We ran r2SCAN+SOC on a Ni2AgSn(100) slab (Ama2, #40) (d_slab = 8.8 Å) and found that its N(E) within ~0.2 eV of E_F is 0.705 states/eV per atom. When CdZn2STeSe (Cm, #8) is calculated with Stillinger-Weber (force field), the shear sound speed (polycrystalline) is 2.542 km s⁻¹ and the θ_D from elastic constants is 287.3 K. We ran HSE06+D3(BJ) on an arsenic atom occupying a selenium lattice site (site 5 of 5) in In3Ga5Se5S3 (P3m1, #156) (sublattice concentration 1/15) (remark: doubtful: the cell isn't fully relaxed) and found that its substitution energy E_sub is 2.25 eV. We ran HISS on a Nb5Ru(110) slab (P4/mmm, #123) (d_slab = 4.5 Å) (remark: doubtful: it includes the strain energy of another functional's geometry) and found that its specific surface energy is 2.66 J m-2.